First-principles data

| Crystal | Symmetry | Case | Method | Remark | Result |
|---|---|---|---|---|---|
| adsorbate-free monoclinic HfO2(-111) surface | - | ordered monolayer of the amine C6H7N (R-NH2 → RNH2*, R = phenyl), 4.58 molecules per square nanometre, with 2 in the computational cell | rev-vdW-DF2 | this kind of calculation missed its lab check; protons moved, so the layer isn't quite the equation's product | film thickness from the topmost atom of the uncoated substrate to the topmost atom of the monolayer, ignoring hydrogen 4.9 Å |
| Ru3 supported on H-capped Si(111), with a single H atom per top-layer Si atom | - | lowest-energy motif found, surface reactions not excluded | r2SCAN+rVV10 | it reacts with the surface, and a lower structure may well be missing | minimum Ru–Ru distance within the cluster 2.85 Å; shortest adsorbate–H(surface) distance 1.77 Å; μ_spin(cluster), Hirshfeld 0.0 μ_B; metal–support adhesion energy of the whole cluster, with the free cluster held in its adsorbed shape (positive if bound) 12.48 eV |
| β-gallium oxide | C2/m, no. 12 | substitutional cadmium on the gallium site, charge -1, on the Ga site with 6 O at 1.94 to 2.07 Å, atom: O with 2 Ga at 1.80 Å and 1 Cd at 2.14 Å, 2.1 Å from the defect | r2SCAN | - | net Bader charge on O in the ground state -1.29 e; defect-induced change in the Bader charge on oxygen 0.01 e |
| beta-Si3N4 | P63/m | vanadium (V, which isn't a vacancy) on Si's site, charge +1, atom: Si with 4 N at 1.72 to 1.77 Å, 3.1 Å from the defect | HSE06 ΔSCF on r2SCAN geometries | such values missed their lab check; the frozen core may make Si's shifts 10 to 20% too large | E_B(Si 2p) − E_B(Si 2p, perfect crystal) 0.59 eV |